DFT results

PBEsol+DMFT run on nickel vanadium oxide (NiVO4) (C2/m, No. 12), (001) face, slab thickness = 18.0 Å finished: largest paramagnetic-state d-shell local moment at long times = 1.131 Bohr magnetons, maximum short-time (τ = 0) d-shell moment = 1.502 Bohr magnetons, effective mass enhancement = 3.855
PBEsol+DMFT run on alpha-MoB2 (P6/mmm, No. 191) finished: largest paramagnetic-state d-shell local moment at long times = 0.140 Bohr magnetons, maximum short-time (τ = 0) d-shell moment = 1.744 Bohr magnetons